{"compound": "alpha-SnO", "space_group": "P4/nmm", "system": "N on O's site", "method": "HSE", "d_NN(N–Sn) at q = -1 [Å]": 2.15, "N displacement from the ideal lattice site, charge state -1 [Å]": 0.01}